Calculated properties

According to r²SCAN, Sc2PdGe3 in No. 8 has an average net Bader charge per Sc atom of 1.52 e, an average net Bader charge per Pd atom of -1.00 e and an average net Bader charge per Ge atom of -0.68 e.
According to r²SCAN+rVV10, NaTlTiCl6 in No. 149 has an average net Bader charge per Na atom of 0.88 e, an average net Bader charge per Tl atom of 0.81 e, an average net Bader charge per Ti atom of 2.12 e and an average net Bader charge per Cl atom of -0.63 e.
According to r²SCAN, TiV2Al in No. 216 has an average net Bader charge per Ti atom of 0.87 e, an average net Bader charge per V atom of -0.06 e and an average net Bader charge per Al atom of -0.76 e.
At the r²SCAN level, Ti3C in Immm shows an average net Bader charge per Ti atom of 0.82 e and an average net Bader charge per C atom of -2.47 e.
At the r²SCAN level, Ta4VW5 in No. 123 shows an average net Bader charge per Ta atom of 0.68 e, an average net Bader charge per V atom of 0.77 e and an average net Bader charge per W atom of -0.70 e.
According to r²SCAN+rVV10, KTe2F9 in No. 2 has an average net Bader charge per K atom of 0.92 e, an average net Bader charge per Te atom of 2.79 e and an average net Bader charge per F atom of -0.72 e.
At the r²SCAN+rVV10 level, Rb4Pd3Br10 in I4/mmm shows an average net Bader charge per Rb atom of 0.86 e, an average net Bader charge per Pd atom of 0.55 e and an average net Bader charge per Br atom of -0.51 e.
At the r²SCAN+rVV10 level, B3N3Cl6 in No. 146 shows an average net Bader charge per B atom of 2.23 e, an average net Bader charge per N atom of -1.62 e and an average net Bader charge per Cl atom of -0.31 e.
According to r²SCAN+rVV10, H2S in I41/acd has an average net Bader charge per H atom of 0.01 e and an average net Bader charge per S atom of -0.01 e.
According to r²SCAN, Ta8Nb2Al in No. 2 has an average net Bader charge per Ta atom of -0.03 e, an average net Bader charge per Nb atom of 0.15 e and an average net Bader charge per Al atom of -0.06 e.
At the r²SCAN level, Hf2MoAg in P4/mmm shows an average net Bader charge per Hf atom of 1.19 e, an average net Bader charge per Mo atom of -1.23 e and an average net Bader charge per Ag atom of -1.15 e.
According to r²SCAN, AuZn5 in No. 8 has an average net Bader charge per Au atom of -0.72 e and an average net Bader charge per Zn atom of 0.14 e.